* hexagonal indium(III) nitride: r²SCAN formation energy per atom -0.10 eV/atom [experiment: formation enthalpy -4.2 kcal/mol (298 K)]
* Gd2TeS2 (space group Immm): r²SCAN highest magnetic moment on any atom 6.97 μB, saturation magnetization 0.00 T, energy advantage of parallel spin alignment over the best alternative arrangement -6 meV per magnetic atom